Computed values

formula  system  theory  Ti–Si separation [Å]  minimum interatomic separation between Ti and O [Å]
gaseous Ti(SiMe3)(OMe)3⁺  doublet, rearranged, cation of: trimethoxo(trimethylsilyl)titanium  ωB97X-D3(BJ)  3.020  1.769